Calculated properties

Q: What does DFT-r2SCAN give for Nb interstitial in a-Ta39Al14N47 (initial guess: largest voids, structure relaxed, mean across sites) (remark: not checked against measurements; a learned potential made the glass)?
A: The solution energy (against bulk Nb) is 1.10 eV.

Q: What does DD-r2SCAN give for a Ti–S defect pair (Ti_Hf–S_O) in monoclinic hafnia (space group No. 14) (ground-state configuration in each charge state) (remark: not checked against measurements)?
A: The relaxation volume (charge 0) is 11.6 Å³, the slope of the formation energy with tensile biaxial strain in the (001) plane (charge 0) is -50 meV/% and the slope of the formation energy with tensile strain under uniaxial stress along [100] (charge 0) is -37 meV/%.

Q: What does r2SCAN on HSE06 geometries give for S on C's site next to a vacancy of C in C (space group Fd-3m) (charge -1, spin 1/2, about D3d symmetry, nucleus: C with 4 C at 1.54 to 1.55 Å, 3.18 Å from the atom with the most spin, mean of 6 alike)?
A: The net spin on the atom (in its Voronoi cell) is 0.004 electrons.

Task: estimate the DFT-r2SCAN result for a Ga atom (bonded to 4 O; 3.82 Å from the defect) at interstitial H (charge -1; as a hydroxyl; nearest metals Zn at 2.4 Å, Ga at 2.5 Å, Ga at 2.6 Å, Zn at 2.7 Å and Ga at 3.0 Å) in amorphous GaZnO_x (Ga/Zn = 1/1) (remark: not checked against measurements; a learned potential made the glass; metals trap two of the electrons; includes a lasting rearrangement of the glass; without the cell's charged background, about 0.2 eV higher per unit of positive charge; with the core hole its sign may differ).
Answer: initial-state Ga 1s binding-energy shift (relative to its element's mean in the defect-free film) 0.15 eV and initial-state Ga 1s binding-energy shift (relative to the same atom without the defect) -0.10 eV

Task: estimate the r2SCAN on HSE06 geometries result for Hf on Si's site next to interstitial Cu in α-quartz SiO2 (space group P3221) (charge +2, spin 1/2, about C1 symmetry, nucleus: O with 2 Si at 1.68 Å and 1 Cu at 1.92 Å, 1.92 Å from the atom with the most spin) (remark: in a test radical the isotropic part was over 25% off the all-electron value).
Answer: isotropic ¹⁷O hyperfine coupling a -32.5 MHz and axial ¹⁷O hyperfine coupling b (A∥ = a + 2b) -11.3 MHz

Q: What does binary-encounter-Bethe (BEB) theory on G0W0 levels//ωB97X-D3(BJ) give for gaseous SeH(OEt) (name: ethoxohydridoselenium) (remark: not checked against measurements)?
A: The total electron-impact ionization cross section at 10 eV is 0.174 Å², the total electron-impact ionization cross section at 12 eV is 0.692 Å², the total electron-impact ionization cross section at 15 eV is 1.97 Å², the total electron-impact ionization cross section at 20 eV is 4.64 Å², the total electron-impact ionization cross section at 30 eV is 8.49 Å² and the total electron-impact ionization cross section at 50 eV is 11.6 Å².

Q: What does LAK on r2SCAN geometries give for an O atom (bonded to 4 Zn; 3.01 Å from the defect) at interstitial H (charge -1; as a hydroxyl; nearest metals Zn at 2.3 Å, Zn at 2.5 Å, Zn at 2.5 Å, Zn at 2.5 Å and In at 2.8 Å) in amorphous InZnO_x (In/Zn = 1/5) (remark: such values missed their lab check; a learned potential made the glass; it may ionize in a larger cell; metals trap two of the electrons, and in HSE06 such forms are almost never as stable as charge +1; includes a lasting rearrangement of the glass)?
A: The quadrupole coupling C_Q of ¹⁷O is 2.74 MHz.

Task: estimate the ωB97M-V/C-PCM//B3LYP-D4 result for the aqueous cleavage of the Si-Si bond of SiH(OSiH3)2-SiH3 (a cluster model of silicon's native oxide) by water (helped by NH3) (3 extra explicit H2O, [etchant] = 1 M, associative pathway) (remark: this method missed its lab check).
Answer: Gibbs energy barrier at 25 °C (largest rise from the reactants or any minimum reached first) 56.6 kJ/mol and log10 of the Eyring rate per bond in s⁻¹ (25 °C, 1 mol/L of etchant) 2.9